formula	space group	case	theory	result	lab value
Sn4SSe2Te	Pm	-	r²SCAN+rVV10	hole mass (harmonic mean over directions) 0.565 m_e	-
trigonal GaAl₃N₄	P3m1	-1% isotropic strain within the (0001) plane	PBEsol	lattice constant a 3.098 Å; lattice constant c 10.14 Å; density 4.073 g/cm³; mean distance to the nearest neighbour 1.892 Å; shortest distance from Al to its first shell of neighbours 1.885 Å; longest distance from Al to its first shell of neighbours 1.898 Å	-
Co3Ag	Pmmm	-	PBEsol	lattice constant a 2.598 Å; lattice constant b 3.462 Å; lattice constant c 5.367 Å; density 9.796 g/cm³; mean distance to the nearest neighbour 2.401 Å; shortest distance from Ag to its first shell of neighbours 2.598 Å	-
tetragonal Al₃As₂Sb	I4̄m2	-	r2SCAN	hole mass (harmonic mean over directions) 0.233 m_e	-
trigonal TaSi₂C₃	P3m1	+0.5% isotropic strain within the (112̄0) plane	MACE-MPA-0 (machine-learned potential)	volume 12 Å³ per atom	-
rock-salt TiN	Fm-3m	-	LDA	elastic constant C44 177.2 GPa; Poisson's ratio (Hill average) 0.229; longitudinal speed of sound in a polycrystal 10.33 km/s; transverse speed of sound in a polycrystal 6.128 km/s; elastic Debye temperature 967.6 K	C44 = 163 GPa (cubic), Poisson's ratio = 0.222 (ceramic, hot isostatically pressed at 180 MPa, about 99.3% dense, vibrating discs), longitudinal speed of sound = 9.4 km/s (Brillouin scattering), transverse speed of sound = 5.72 km/s (Brillouin scattering), Debye temperature = 636 K (B1, calorimetric, computed per mole of metal atoms only, low-temperature specific heat)
orthorhombic Ba₃Ti₂SnO₉	Cmmm	-1% isotropic strain within the (001) plane	rigid-ion Morse (force field)	volume 13 Å³ per atom	-
trigonal Cd₂ZnS₃	P3m1	using the Cd₂ZnSe₃ cell parameters	HSE06@PBE	theoretical smallest direct gap 1.688 eV	-